Simulation summary

amorphous In-Ga-Zn-O (In:Ga:Zn = 5:1:3), In atom (bonded to 6 O; 3.05 Å from the defect) at interstitial H (charge +1; as a hydroxyl; nearest metals Zn at 2.4 Å, In at 2.5 Å, In at 2.8 Å, In at 3.0 Å and In at 3.1 Å) by HSE06 on r²SCAN geometries (remark: such values missed their lab check, which had only other elements; a learned potential made the glass) → quadrupole coupling C_Q of ¹¹⁵In -135 MHz
gas-phase dissociative ionization e⁻ + RhCp(C2H4) → Rh(C2H4)⁺ + Cp + 2 e⁻ by ωB97M-V//ωB97X-D3(BJ) (remark: not checked against measurements) → thermochemical threshold energy at 0 K 10.15 eV
InGaZnO4 (space group No. 10), pair made of a F interstitial and a H interstitial, Ga and Zn ordered in rows, charge 0 by DFT-r2SCAN (remark: such values missed their lab check, which had only other elements) → initial-state Zn 2p binding-energy shift from the perfect crystal (one atom 1.9 Å from the defect's centre) 0.31 eV, initial-state Ga 2p binding-energy shift from the perfect crystal (one atom 1.9 Å from the defect's centre) -0.15 eV, initial-state Zn 2p binding-energy shift from the perfect crystal (one atom 3.0 Å from the defect's centre) -0.41 eV, initial-state In 3d binding-energy shift from the perfect crystal (one atom 3.0 Å from the defect's centre) 0.23 eV, initial-state Ga 2p binding-energy shift from the perfect crystal (one atom 3.1 Å from the defect's centre) 0.04 eV, initial-state Ga 2p binding-energy shift from the perfect crystal (one atom 4.7 Å from the defect's centre) -0.28 eV
NiSi (space group No. 62), S bound to the Si vacancy, S next to 6 Ni and 2 Si by PBEsol on rescaled r²SCAN geometries (remark: not checked against measurements) → binding energy of interstitial S to the vacancy (positive if they attract, without zero-point energy) 4.28 eV, binding energy of interstitial S to the vacancy (positive if they attract, with zero-point energy from r2SCAN) 4.29 eV